Computed values

Task: estimate the PBE+D3(BJ) result for a sheet of GaSe (P-6m2) (4 layers).
Answer: cleavage energy 0.30 J/m²

Q: What does DFT (PBEsol) give for the (11-20) facet of trigonal ordered Sn0.5Ge0.25Si0.25 (P3m1) (H-terminated 8.6 Å slab)?
A: The electron affinity is 3.71 eV.

Q: What does r2SCAN+D3(BJ)-ATM give for Re4S3Se2Te3 (Cm)?
A: The density of states within about 0.4 eV of the Fermi level is 0.286 states/eV per atom.

Q: What does DFT (PBE) give for the (11-20) facet of hexagonal TiSiC2 (P63mc) (4.8 Å thick) (remark: doubtful: the gap is so narrow that the bands may be crossed or inverted)?
A: The theoretical band gap is 0.11 eV.